First-principles data

A surface Au atom (bonded to H and 9 Au; 0.1 Å above the adsorbate-free surface's top heavy atom; one of 3 alike) beside the adsorbed product of the step SiH4 → SiH3* + H* on clean Au(111) (θ = 0.86 nm⁻²) was studied in PBEsol ΔSCF on r2SCAN+rVV10 geometries (remark: its lab check passed, but had no case like this; the real surface's full reconstruction is left out; the product may have lower forms), where its BE(Au 4f7/2) relative to the Fermi edge with single-line experimental calibration equals 83.76 eV and its E_B(Au 4f7/2) − E_B(substrate Au 4f7/2) equals -0.18 eV.